Computed values

1. N atom adsorbed on the clean Ta(110) surface, adsorbate density 0.81 nm^-2: r2SCAN+rVV10 shortest bond from adsorbate N to surface Ta 2.02 Å
2. SiMe2(NMe2)2 adsorbed on bare cubic TaN(100), distorted, not dissociated, surface concentration 0.65E14 cm-2: rev-vdW-DF2 (remark: partly dissociated, with a bond stretched by over 18%; the thin slab distorts; the surface is metastable, as it has a lower form) shortest bond from adsorbate N to surface Ta 2.29 Å
3. N2 adsorbed on Si-terminated TaSi2(10-12): rev-vdW-DF2 shortest N–Ta bond length between adsorbate and surface 2.18 Å, d(N–N) in the adsorbate 1.12 Å